cubic Al in Fm-3m, Re randomly substituted for Al, 12.0 defects per 100 lattice sites
functional: GGA-PBEsol
mass per unit volume: 4.98 g/cm³
ΔV/V_0 vs. the defect-free crystal with equal site count (uncertainty ≥ 0.5 percentage points): -5.0 %

solid Zr(C15H39N4Si3)(Me) (C15H39N4Si3 has SMILES C[Si](C)(C)[N-]CCN(CC[N-][Si](C)(C)C)CC[N-][Si](C)(C)C), molecular crystal, space group Pbca, 8 formula units per primitive cell
functional: rev-vdW-DF2
volumetric mass density: 1.237 g/cm³
shortest unit-cell edge: 15.770 Å
length of the second-longest crystallographic axis: 17.649 Å
largest of the lattice parameters a, b and c: 17.978 Å

solid Fe(C7H7O2)(C5H5) (C7H7O2 has SMILES COC([O-])=C1C=CC=C1), molecular crystal, space group P21/c, 8 formula units per primitive cell
functional: rev-vdW-DF2
volumetric mass density: 1.609 g/cm³
length of the unique-axis lattice vector: 5.888 Å

solid Cr(C11H14)(CO)3 (C11H14 has SMILES CC1Cc2ccccc2C1C), molecular solid, space group P212121, 4 formula units in the primitive cell
functional: rev-vdW-DF2
volumetric mass density: 1.465 g/cm³
shortest unit-cell edge: 7.372 Å
length of the second-longest crystallographic axis: 9.849 Å
largest of the lattice parameters a, b and c: 17.629 Å
lowest optical phonon frequency at q = 0: 22 cm-1

Ga,F-codoped polar orthorhombic Hf0.5Zr0.5O2 (Pca2₁) with Ga on 3.12% of cation sites and F on 1.56% of anion sites, stress-free, Zr16Hf15GaO63F SQS supercell, one configuration
functional: r2SCAN+rVV10
mass per unit volume: 8.114 g/cm³
effective IR-active phonon frequency: 306 cm-1

W in Im-3m, randomly placed Ag atoms on W sites, 3.0 per 100 lattice sites
functional: GGA-PBEsol
mass per unit volume: 19.4 g/cm³
ΔV/V_0 vs. the defect-free crystal with equal site count (uncertainty ≥ 0.5 percentage points): 0.1 %

solid Al3(CH2SiMe3)6H3 (CH2SiMe3 has SMILES C[Si](C)(C)[CH2-]), ordered representation of a disordered molecular crystal, in space group P21/c, primitive cell containing 4 formula units
functional: rev-vdW-DF2
volumetric mass density: 0.976 g/cm³
length of the unique-axis lattice vector: 18.999 Å

strontium and molybdenum co-doped HfO2, monoclinic P21/c polymorph, 6.25% and 6.25% of cation sites respectively, stress-free, Hf28Sr2Mo2O64 SQS supercell, one configuration
functional: r2SCAN+rVV10
mass per unit volume: 9.559 g/cm³
effective IR-active phonon frequency: 323 cm-1

tetragonal (P42/nmc) ZrO2 with Sc on 12.5% of the cation sites and compensating vacancies on 3.12% of the O sites, clamped to the polar phase's (111) plane at +2% biaxial strain, in its own lowest orientation, one quasi-random Zr28Sc4O62 cell
functional: r2SCAN+rVV10
remark: the tetragonal cell is distorted, and is tetragonal only on average
mass per unit volume: 5.690 g/cm³
effective IR-active phonon frequency: 237 cm-1

solid Co(C8H15N2O)2 (C8H15N2O has SMILES CC([O-])=C(C)N=NC(C)(C)C), molecular solid, space group P21212, 6 formula units in the primitive cell
functional: rev-vdW-DF2
volumetric mass density: 1.332 g/cm³
shortest unit-cell edge: 8.045 Å
length of the second-longest crystallographic axis: 11.102 Å
largest of the lattice parameters a, b and c: 30.929 Å

polar Pca2₁ Hf0.25Zr0.75O2 containing Al on 6.25% of cation sites together with compensating O-site vacancies on 1.56% of O sites, stress-free, Zr23Hf7Al2O63 SQS supercell, one configuration
functional: r2SCAN+rVV10
mass per unit volume: 6.846 g/cm³
effective IR-active phonon frequency: 279 cm-1

Mo in Im-3m, randomly placed Mg atoms on Mo sites, 6.0 per 100 lattice sites
functional: GGA-PBEsol
mass per unit volume: 9.96 g/cm³
ΔV/V_0 vs. the defect-free crystal with equal site count (uncertainty ≥ 0.5 percentage points): 0.4 %